B2GP-PLYP-D3(BJ)//ωB97X-D3(BJ) gives the gas-phase DI process e⁻ + MoH(CO)$_2$ → 2e⁻ + MoH(CO)⁺ + CO (remark: not checked against measurements) a thermochemical threshold energy at 0 K of 9.08 eV.
r²SCAN predicts that P-doped Ge (Fd-3m, 8.1×10²⁰ cm⁻³, 1.85 at.% substitutional P) (neutral dopants arranged periodically, fixed undoped r2SCAN cell, without spin-orbit interaction, E$_c$ evaluated at L) (remark: not checked against measurements) has a shift on doping of the lowest level into which the conduction band edge splits of -0.138 eV, a spectral weight of the lowest level into which the conduction band edge splits of 90 %, a shift on doping of the second-lowest level into which the conduction band edge splits of 0.478 eV and a spectral weight of the second-lowest level into which the conduction band edge splits of 9 %.
PBEsol gives (Mg, Ta)-codoped w-AlN with Mg on 25% and Ta on 12.5% of cation sites ((0001) film, equibiaxial strain +1%, one SQS realization, cell contents Al$_{30}$Mg$_{12}$Ta$_6$N$_{48}$) (remark: not checked against measurements) a longitudinal sound speed along c at open circuit of 7.42 km/s.
HSE06 gives an interstitial Ti atom in zinc blende gallium arsenide in F$\bar{4}$3m, no. 216 (lowest-energy configuration for each charge state) a change in formation energy at a hydrostatic volume change of -1.5% (charge +1, Fermi level at the valence band top) of 86 meV, a change in formation energy at a hydrostatic volume change of +1.5% (charge +1, Fermi level at the valence band top) of -81 meV, a change in formation energy at -2% biaxial strain in the (001) plane in the most favourable orientation (charge +1, Fermi level at the valence band top) of 219 meV, a change in formation energy at +2% biaxial strain in the (001) plane in the most favourable orientation (charge +1, Fermi level at the valence band top) of 19 meV, a change in formation energy at -1% strain under uniaxial stress along [110] in the most favourable orientation (charge +1, Fermi level at the valence band top) of 91 meV and a change in formation energy at +1% strain under uniaxial stress along [110] in the most favourable orientation (charge +1, Fermi level at the valence band top) of 2 meV.
r²SCAN on r²SCAN+rVV10 geometries predicts that a substrate-free HfO$_2$ film 6 cation layers thick, cut parallel to the (001) plane of the antipolar Pbca crystal (top and bottom surfaces each with 2 O swapped for as many NH per 52 Å², Miller indices of the 10.0 × 5.2 × 5.0 Å cell) (remark: not checked against measurements) has a surface energy (mean of both faces, relative to the crystal and free NH3 and H2O at 0 K) of 2.4 J/m2, an energy relative to the bulk monoclinic (P21/c) phase and free NH3 and H2O at 0 K of 680.4 meV per cation, an energy of the crystal that it was cut from relative to the bulk monoclinic (P21/c) phase of 44.1 meV per cation and an energy change from the bare film (per O replaced by NH, taking up NH3 and giving off H2O, negative if favorable) of 0.692 eV.
HSE06 gives OH_S substitutional complex in monolayer 1T-SnS$_2$ without substrate (remark: a carrier spreads over the cell; such sites, shapes and spins missed their lab check) a net spin moment (charge 0) of 1 μB.
HSE06 on r²SCAN+rVV10 geometries gives tetragonal (P42/nmc) HfO2 with Gd on 12.5% of the cation sites and Nb on 12.5% of the cation sites (stress-free, one quasi-random Hf24Gd4Nb4O64 cell) (remark: the same calculation in r2SCAN+rVV10 missed its lab check) an energy relative to the polar Pca21 phase of -8.5 meV per formula unit.
ωB97M-V/SMD//B3LYP-D4 with 12 explicit outer waters predicts that the complexation equilibrium [Co(H$_2$O)$_6$]²⁺ + C$_2$H$_3$O$_3$⁻ ⇌ [Co(C$_2$H$_3$O$_3$)(H$_2$O)$_4$]⁺ + 2 H$_2$O in water (ligand, in any protonation state: glycolate) (remark: this method missed its lab check; the method's mean absolute error on like measurements is 1.8 log units) has a log10 of the binding constant at 25 °C of 6.0 and a standard Gibbs energy of reaction at 25 °C of -34.4 kJ/mol.